Computed values

r²SCAN run on Ca₂Pd₃(001) slab (Immm) finished: work function φ = 2.13 eV
GGA-PBEsol run on tetratin triphosphide(10-14) slab (R-3m) finished: work function φ = 4.21 eV
r²SCAN+rVV10 run on In₇SbSe₂₀ (P1) finished: magnetic moment = 0.00 μB per atom
r²SCAN+U run on GdVO4 (I41/amd), (100) surface, on: anion finished: E_ads(H) on an anion = -0.01 eV
r²SCAN run on VNi(001) slab (I4₁/amd) finished: work function φ = 4.09 eV
r²SCAN run on LiAlZrO4 (Imma), neutral O vacancy, O-rich finished: formation enthalpy = 6.92 eV
the study of adsorption in the RPA (on RPBE's orbitals and structures) run on MAX-phase niobium gallium carbide(0001) slab, sites: 2 finished: RPA site-preference energy of CO (top minus best other site) = 0.80 eV
r²SCAN run on ThPt₂Si₂ (P4/nmm) finished: density = 12.56 g cm⁻³, formation energy with respect to competing phases = -110 meV atom⁻¹, cohesion energy = 6.52 eV per atom, density of states at the Fermi level = 0.29 per eV per atom
r²SCAN run on Sc₅Ni₄Ge₆(011) slab (Immm) (remark: on the ScGe side of (011), C next to Sc, H to Ge and Sc) finished: DFT-r2SCAN reaction barrier for CH₄ dissociation from the adsorbed molecular precursor = 1.15 eV, r2SCAN activation energy for CH₄ dissociation from the gas phase = 0.959 eV, DFT-r2SCAN energy of side-by-side CH₄ dissociation products = 0.30 eV, E_TS for CH₄ dissociation in r2SCAN = 0.96 eV
r²SCAN run on Li2FeI4 (P-42m) finished: density = 3.84 g cm⁻³, formation energy with respect to competing phases = 41 meV atom⁻¹, cohesion energy = 2.76 eV per atom
r²SCAN run on Ag₂CdGeTe₂S₂ (C2) finished: r2SCAN-calculated ε_inf = 8.66
r²SCAN run on ZnTi₃N₂ (P6₃/mmc) finished: atomic volume = 11.9 Å³/atom